Simulation summary

rubidium lithium zirconium selenide Rb<sub>2</sub>Li<sub>2</sub>ZrSe<sub>4</sub> (C222, orthorhombic) by PET-MAD-S 1.6+D3(BJ) (machine-learned potential) -> shear modulus (Hill average) 11.39 GPa, Young's modulus (Hill average) 28.45 GPa, Poisson's ratio (Hill average) 0.249, longitudinal speed of sound in a polycrystal 3.012 km/s, transverse speed of sound in a polycrystal 1.740 km/s, elastic Debye temperature 187.1 K
intermetallic IrRu<sub>7</sub> (Fm-3m, cubic) by vdW-DF -> density of states within about 0.2 eV of the Fermi level 1.025 states/eV per atom
RbIrPO<sub>6</sub> (P312, trigonal) by PBEsol (remark: doubtful) -> volume 14.5 Å³ per atom
R-Nb<sub>2</sub>O<sub>5</sub>, +1% biaxial strain in the (010) plane by r2SCAN -> mean electron mass 0.69 electron masses [observed: unstrained Nb2O5 (phase not stated): electron mass = 3 m_e (density-of-states)]
calcium zirconium oxide CaZrO<sub>3</sub> (Amm2, orthorhombic), on the lattice of PbZrO3 by M05-2X -> onset of strong absorption (10 per μm) 8.965 eV, reflectance at 589 nm 8.166 %, refractive index at 589 nm 1.800, extinction coefficient at 589 nm 0.000, refractive index at 193 nm 1.996, extinction coefficient at 193 nm 0.000 [observed: unstrained CaZrO3 (orthorhombic perovskite, Pnma): refractive index = 2.05 (at 589 nm, least principal value)]
Nd2O3 (P-3m1) by PBEsol -> density 7.714 g/cm³, lattice constant c 5.880 Å [observed: density = 7.24 g/cm³ (293 K), a = 3.831, c = 5.999 Å (A-type)]
ScTiPbN (P-3m1), on the lattice of ScTiSnN by r2SCAN -> density of states within about 0.2 eV of the Fermi level 0.433 states/eV per atom, shear modulus (Hill average) 82.56 GPa, Young's modulus (Hill average) 208.0 GPa, elastic constant C11 271.3 GPa, elastic constant C12 103.5 GPa, elastic constant C13 72.44 GPa
Mn<sub>2</sub>GeBr<sub>6</sub> (C2/m, monoclinic) by rVV10 -> volume 28.0 Å³ per atom